| crystal | symmetry | functional | remark | upper limit of the electrochemical stability window vs. Na [V] | reduction limit V_red (vs. Na) [V] | voltage window width ΔV (vs. Na) [V] |
|---|---|---|---|---|---|---|
| NaGdBr3Cl | P-1 | r2SCAN+rVV10 | the crystal is unstable | 3.49 | 1.41 | 2.08 |
| Na4SnO4 | I-4 | r2SCAN+rVV10 | the crystal is unstable | 0.16 | 1.07 | -0.91 |
| Rb3Na3Gd2Br12 | P1 | r2SCAN+rVV10 | the crystal is unstable | 3.45 | 1.23 | 2.22 |